{"formula": "alpha-PbO2-type GeO2", "case": "(010)-oriented surface, 8.1 Å slab", "xc": "PBEsol", "EA [eV]": 6.5}
{"formula": "hafnium manganese iron silicide HfMn3Fe3Si6", "sg": "P2", "xc": "LDA", "remark": "not the ground state", "density of electronic states g(E) within roughly 0.4 eV on either side of the Fermi level [states/eV per atom]": 0.819, "spin polarization near the Fermi level [%]": -12.72, "largest local spin magnetic moment μ_spin [Bohr magnetons]": 1.369}